Simulation summary

crystal & symmetry & case & functional & remark & theoretical E_gap [eV] & measured \\
\hline
Rh2Zn2B & Cmcm, orthorhombic & - & HSE & - & 0.00 & - \\
alpha-gallium(III) nitride & - & - & HSE06+D3 & - & 3.37 & band gap = 3.44 eV (direct) \\
MgBe2As2 & P-3m1, trigonal & - & DD-r2SCANH with spin-orbit coupling & - & 1.17 & - \\
calcium orthogermanate (Ca2GeO4) & I41/acd, tetragonal & - & DD-r2SCANH with spin-orbit coupling & - & 6.62 & - \\
Ag8Sn3VTe4S8 & Fmm2, orthorhombic & - & HSE & - & 1.14 & - \\
garnet-type Sr3Y2Ge3O12 & - & - & HSE & - & 5.05 & - \\
HgCd2Te3 & Cc, monoclinic & - & QSGW & - & 1.36 & - \\
NaNd5Se8 & I-4, tetragonal & - & r2SCAN+rVV10 & 4f levels left out & 1.94 & - \\
SrCa2As2 & P-3m1, trigonal & - & HSE & - & 2.19 & - \\
MgGa2SnN4 & Pmn21, orthorhombic & - & HSE & - & 2.61 & - \\
Ge7CF32 & I-43m & - & HSE & - & 7.96 & - \\
calcium metaniobate (CaNb2O6) & P21/c, monoclinic & - & HSE & - & 4.74 & - \\
Er2Pd2Pt4B & P4/mmm, tetragonal & - & r²SCAN & 4f levels left out & 0.00 & - \\
Cu2CdGeTe4 & I-42m, tetragonal & - & HSE & - & 0.75 & - \\
V15P64S & C2 & - & HSE & - & 0.60 & - \\
CdZnS2 & P-4m2, tetragonal & - & G0W0 with spin-orbit coupling & - & 2.88 & - \\
ReTe2Cl4 & I-4, tetragonal & - & HSE06 with spin-orbit coupling & - & 2.68 & - \\
wolframite-type ScTaO4 & P2/c & - & DD-RSH-CAM with spin-orbit coupling & - & 6.95 & - \\
Al4Sb3N & P-43m & - & HSE & - & 0.00 & - \\
AgTaWO6 & R3, rhombohedral & - & r2SCAN+rVV10 & - & 1.95 & - \\
Mg4Ni & I4/m & - & revTPSS & - & 0.00 & - \\
U3NbC4 & P2/c, monoclinic & - & r2SCAN+rVV10 & - & 0.00 & - \\
CaGeI4 & C2/m, monoclinic & - & HSE06+D3 & - & 2.97 & - \\
CaNi2Si2 & I4/mmm, tetragonal & - & HSE & - & 0.00 & - \\
La2URu2 & C2/c, monoclinic & - & r²SCAN & - & 0.00 & - \\
Bi3ScNb12O36 & Cm, monoclinic & - & r2SCANh & - & 3.46 & - \\
TiSnO4 & I41md, tetragonal & - & HSE & - & 3.48 & - \\
Ti4Ga2AlGe5 & I-4m2 & - & GGA-PBEsol & - & 0.00 & - \\
Cd11Zn4IrTe16 & I-42m, tetragonal & - & HSE & - & 1.10 & - \\
BaSrCaMoO6 & F-43m, cubic & start: r²SCAN & GW (G0W0 from r2SCAN) & - & 3.89 & - \\
LaMg4Cu & P-62m & - & r²SCAN & - & 0.00 & - \\
ZnTi15N16 & Im-3m, cubic & - & r²SCAN & - & 0.00 & - \\